Calculated properties

Q: What does r2SCAN+rVV10 give for a Li self-interstitial (Li$_{i}$) in LaLiSb$_{2}$ in P4/nmm?
A: The binding energy (BE) of one additional Li atom is 0.99 eV, the insertion voltage for a single Li atom is 0.99 V, the V(host + one Li atom) − V(host) is 9.6 Å^3 and the difference in total cell magnetic moment (with minus without one interstitial Li atom) is 0.00 μB.